{"formula": "NbPt₂Se₆", "sg": "C2/m, #12", "xc": "rev-vdW-DF2", "formation energy [eV per atom]": -0.43}